{"compound": "(101)-oriented TiCo8 surface", "space_group": "I4/mmm", "system": "9.5 Å film", "method": "PET-OMat-S (machine-learned potential)", "γ_surf [J m⁻²]": 2.56}
{"compound": "(100)-oriented MgPbSe2 surface", "space_group": "C2/m", "system": "4.0 Å film", "method": "MS1", "remark": "doubtful: it includes the strain energy of another functional's geometry", "γ_surf [J m⁻²]": 0.28}
{"compound": "(100)-oriented HfFeGe surface", "space_group": "I4/mmm", "system": "5.6 Å film", "method": "PBEsol", "γ_surf [J m⁻²]": 2.34}
{"compound": "(10-10)-oriented Ta2AlC MAX phase surface", "space_group": "P6_3/mmc", "system": "5.3 Å film", "method": "r²SCAN+SOC", "remark": "doubtful: it includes the strain energy of another functional's geometry", "γ_surf [J m⁻²]": 2.85}
{"compound": "SrMgGaGe2", "space_group": "I-4m2", "system": "(100) surface, 4.3 Å film", "method": "HSE06", "remark": "doubtful: it includes the strain energy of another functional's geometry", "γ_surf [J m⁻²]": 0.78}
{"compound": "(100)-oriented TaNi5 surface", "space_group": "C2/m", "system": "15.2 Å film", "method": "r²SCAN+rVV10", "γ_surf [J m⁻²]": 2.97}
{"compound": "(100)-oriented WMo2O6 surface", "space_group": "P4_2/mnm", "system": "4.9 Å film", "method": "PBEsol", "γ_surf [J m⁻²]": 1.68}
{"compound": "(110)-oriented Li4UO5 surface", "space_group": "I4/m", "system": "14.2 Å film", "method": "r²SCAN", "γ_surf [J m⁻²]": 0.59}
{"compound": "(010)-oriented ordered La2Br2.5Cl0.5 surface", "space_group": "C2/m", "system": "8.0 Å film", "method": "PBEsol", "γ_surf [J m⁻²]": 0.55}
{"compound": "(101)-oriented YbPb surface", "space_group": "P4/mmm", "system": "11.0 Å film", "method": "MS-PBEl", "remark": "doubtful: it includes the strain energy of another functional's geometry", "γ_surf [J m⁻²]": 0.61}
{"compound": "(110)-oriented La5NS4 surface", "space_group": "I4/mmm", "system": "8.6 Å film", "method": "WC", "remark": "doubtful: it includes the strain energy of another functional's geometry", "γ_surf [J m⁻²]": 0.62}
{"compound": "(110)-oriented LiScPdGe surface", "space_group": "F-43m", "system": "4.4 Å film", "method": "TPSS", "remark": "doubtful: it includes the strain energy of another functional's geometry", "γ_surf [J m⁻²]": 1.22}
{"compound": "(11-20)-oriented InAl2P2Sb surface", "space_group": "P3m1", "system": "8.1 Å film", "method": "r²SCAN", "γ_surf [J m⁻²]": 0.49}
{"compound": "(11-20)-oriented Ti4C3Bi surface", "space_group": "R-3m", "system": "7.9 Å film", "method": "HSE12", "remark": "doubtful: it includes the strain energy of another functional's geometry", "γ_surf [J m⁻²]": 2.38}
{"compound": "(100)-oriented orthorhombic perovskite cadmium metastannate surface", "system": "8.4 Å film", "method": "r²SCAN+D3(BJ)-ATM", "γ_surf [J m⁻²]": 1.54}
{"compound": "Li2PtH6", "space_group": "Fm-3m", "system": "(111) surface, 3.8 Å film", "method": "r²SCAN", "γ_surf [J m⁻²]": 0.17}
{"compound": "Ta4ZnGaC2", "space_group": "P-6m2", "system": "(11-20) surface, 6.2 Å film", "method": "SevenNet-l3i5 (machine-learned potential)", "γ_surf [J m⁻²]": 2.16}
{"compound": "TiRu3Al2", "space_group": "Cmmm", "system": "(010) surface, 19.0 Å film", "method": "r²SCAN+rVV10", "γ_surf [J m⁻²]": 2.64}
{"compound": "(100)-oriented TlCu3Se2 surface", "space_group": "C2/m", "system": "13.8 Å film", "method": "HISS+SOC", "remark": "doubtful: it includes the strain energy of another functional's geometry", "γ_surf [J m⁻²]": 0.39}
{"compound": "(100)-oriented YSc2N3 surface", "space_group": "P2_1/m", "system": "11.3 Å film", "method": "PBEsol", "γ_surf [J m⁻²]": 2.95}
{"compound": "(100)-oriented Ti5ZnGa2 surface", "space_group": "I4/mmm", "system": "4.0 Å film", "method": "PBEsol", "γ_surf [J m⁻²]": 1.81}
{"compound": "(110)-oriented MgSc5Ir4 surface", "space_group": "P4/mmm", "system": "8.9 Å film", "method": "HSE06", "remark": "doubtful: it includes the strain energy of another functional's geometry", "γ_surf [J m⁻²]": 1.78}
{"compound": "(100)-oriented PdAg2 surface", "space_group": "Pnma", "system": "11.5 Å film", "method": "PBEsol", "γ_surf [J m⁻²]": 1.41}
{"compound": "(111)-oriented CaTl3 surface", "space_group": "Pm-3m", "system": "5.5 Å film", "method": "PBEsol", "γ_surf [J m⁻²]": 0.48}
{"compound": "(0001)-oriented MoPt3Ni3 surface", "space_group": "P6_3/m", "system": "10.7 Å film", "method": "r²SCAN", "γ_surf [J m⁻²]": 1.93}
{"compound": "(110)-oriented Y5Cu4Ga surface", "space_group": "P4/mmm", "system": "7.3 Å film", "method": "r²SCAN+D3(BJ)", "remark": "doubtful: it includes the strain energy of another functional's geometry", "γ_surf [J m⁻²]": 1.41}
{"compound": "(100)-oriented SrMg2Zn2 surface", "space_group": "I4/mmm", "system": "6.6 Å film", "method": "PET-MAD-S 1.6 (machine-learned potential)", "γ_surf [J m⁻²]": 0.81}
{"compound": "Mg2Cd3S3Se2", "space_group": "Imm2", "system": "(100) surface, 4.2 Å film", "method": "SG4", "remark": "doubtful: it includes the strain energy of another functional's geometry", "γ_surf [J m⁻²]": 0.35}
{"compound": "(010)-oriented Ge3SSeTe surface", "space_group": "Cm", "system": "7.9 Å film", "method": "PET-OMat-S (machine-learned potential)", "γ_surf [J m⁻²]": 0.22}
{"compound": "(100)-oriented ordered In0.6Al0.4As0.2Sb0.8 surface", "space_group": "I-4m2", "system": "6.7 Å film", "method": "PBEsol", "γ_surf [J m⁻²]": 0.53}
{"compound": "(010)-oriented Ti2Nb2CN3 surface", "space_group": "C2/m", "system": "6.1 Å film", "method": "HSE06", "remark": "doubtful: it includes the strain energy of another functional's geometry", "γ_surf [J m⁻²]": 2.88}
{"compound": "(10-10)-oriented Co3PtNi3 surface", "space_group": "P6_3/m", "system": "11.5 Å film", "method": "CHGNet 0.3.0 (machine-learned potential)", "γ_surf [J m⁻²]": 1.67}